Simulation summary

formula	space group	functional	bulk elastic modulus [GPa]
TiNbFe4	P-3m1	r2SCAN	154
BaBi2Li2	I4/mmm, tetragonal	r2SCAN+rVV10	30
Bi8Te3	R-3m, rhombohedral	r2SCAN+rVV10	35
Ba2F2Te	I4/mmm, tetragonal	r2SCAN+rVV10	45
InY4Zn3	R-3m, rhombohedral	r2SCAN	64
AgAu3In4Te8	P1, triclinic	r2SCAN+rVV10	50
CaHNaO4Si	P2_1, monoclinic	r2SCAN	88
CuF40In8Mg7	P-1, triclinic	r2SCAN	86
Ba4Au7SbF32	P1	r2SCAN	26
N4Sc3U	Cmmm, orthorhombic	r2SCAN	199
SiWZr	Pnma, orthorhombic	r2SCAN	200
InS3Si	P-31m, trigonal	r2SCAN+rVV10	36
RbCrUO6	P21/c	r2SCAN+U	40
Li5Mn2Ni3O10	P1, triclinic	r2SCAN+U	134
ordered SrSe0.5S0.5	R-3m, rhombohedral	r2SCAN	48
Sc2Ge2O7	Fd-3m	r2SCAN	235
fluorite-type Ga2Pt	Fm-3m, cubic	r2SCAN+rVV10	141
Li2Ni3O10Si3	C2/c, monoclinic	r2SCAN+U	110
Ir3Mo	P6_3/mmc, hexagonal	r2SCAN	366
potassium barium phosphate (KBaPO4)	Pnma, orthorhombic	r2SCAN+rVV10	66
Au5V	Cmmm, orthorhombic	r2SCAN	147
Sr7Bi16TiO48	P-31m	PBEsol	84
GeO8Zr3	I-42m, tetragonal	r2SCAN	219
B4WY	Pbam, orthorhombic	r2SCAN+rVV10	232
Ba2CaAs2	P21/c	r2SCAN+rVV10	33
CN2Ti6	P4_2/mnm, tetragonal	r2SCAN	209
Ca4HfN4	P-1, triclinic	r2SCAN+rVV10	97
Co3Fe2Mn	P4/mmm, tetragonal	r2SCAN	207
CaOTi3	Cmcm, orthorhombic	r2SCAN	70
Al4B6O15	R3, rhombohedral	r2SCAN	113
NiPSc2	Amm2, orthorhombic	r2SCAN	118
BiSbTe2	P3m1, trigonal	r2SCAN+rVV10	29